Computed values

Mg2CdZn3O6 in P3m1
functional: r2SCAN
formation energy: -1.9 eV/atom

chalcopyrite BeSiN2 in I-42d
functional: PET-OMat-S+D3(BJ) (machine-learned potential)
formation energy: -1.4 eV/atom

BePb4S5 in Immm
functional: PBEsol
formation energy: -0.4 eV/atom

ordered SnW₀.₅Mo₀.₅Te₄ in P3m1, no. 156
functional: r2SCAN+SOC
remark: doubtful: it includes the strain energy of another functional's geometry
formation energy: 0.0 eV/atom

Co2 Fe1 Mn3 Ni2 in C222, no. 21
functional: r2SCAN
remark: doubtful: it relaxed to a cell whose proportions differ from the given one's by over 8%
formation energy: -0.1 eV/atom

Ca1 Cs2 S1 Te1 in Ima2, no. 46
functional: r2SCAN+D3(BJ)-ATM
formation energy: -1.6 eV/atom

ordered Mg₀.₇₅Cd₀.₂₅O in Cmmm, no. 65
functional: r2SCAN
formation energy: -2.5 eV/atom

Ag1 Mg3 Zn2 in P4/mmm, no. 123
functional: r2SCAN
formation energy: -0.1 eV/atom

Al1 As6 Ga3 In2 in P3m1, no. 156
functional: LDA
remark: doubtful: it includes the strain energy of another functional's geometry
formation energy: -0.3 eV/atom

S2 Sn3 Te4 in P3m1, no. 156
functional: LDA
remark: doubtful: it includes the strain energy of another functional's geometry
formation energy: -0.1 eV/atom

Na2 S1 Se3 Sn1 Zr1 in Pm, no. 6
functional: HSE06
formation energy: -1.2 eV/atom

ordered KTe₀.₅S₁.₅ in Cc, no. 9
functional: PBEsol
formation energy: -0.7 eV/atom

NbRuAs in F-43m
functional: PET-OMat-S+D3(BJ) (machine-learned potential)
formation energy: -0.4 eV/atom

WMoO4 in Imm2
functional: WC
remark: doubtful: it includes the strain energy of another functional's geometry
formation energy: -1.7 eV/atom

rhombohedral β-CuCNS
functional: RPA@r2SCAN
formation energy: 0.1 eV/atom

As1 B1 Ga3 P1 Sb2 in Pm, no. 6
functional: HSE06
formation energy: -0.1 eV/atom

Cl6 Li2 Re1 in R-3, no. 148
functional: r2SCAN+rVV10
remark: doubtful: it includes the strain energy of another functional's geometry
formation energy: -1.5 eV/atom

Cu3 K1 Li2 P2 in R-3m, no. 166
functional: r2SCAN
formation energy: -0.4 eV/atom

HfTiC in Fmmm
functional: PBEsol
formation energy: -0.3 eV/atom

ordered Mg₀.₆Zn₀.₄O in R-3m, no. 166
functional: LDA
formation energy: -2.6 eV/atom

Ag2CuSn in Pmmm
functional: r2SCAN
formation energy: 0.1 eV/atom

F2 Ge1 Pb2 Te2 in P-4m2, no. 115
functional: PBEsol+SOC
formation energy: -0.9 eV/atom

In2Al2NSb3 in P3m1
functional: LDA
formation energy: 0.0 eV/atom

Ag2 Co3 Pt1 Sc2 in Fmmm, no. 69
functional: LDA
remark: doubtful: it includes the strain energy of another functional's geometry
formation energy: -0.2 eV/atom